Computed values

| compound | space group | system | functional | remark | principal ⁶⁹Ga hyperfine value (smallest in size) [MHz] | principal ⁶⁹Ga hyperfine value (middle in size) [MHz] | principal ⁶⁹Ga hyperfine value (largest in size) [MHz] |
|---|---|---|---|---|---|---|---|
| wurtzite GaN | P63mc | Ni on Ga's site, charge -1, spin 1, about C1 symmetry, nucleus: Ga with 4 N at 1.91 to 1.96 Å, 3.13 Å from the atom with the most spin | HSE06 hybrid DFT | the isotropic part lacks core polarization | 8.74 | 9.19 | 11.7 |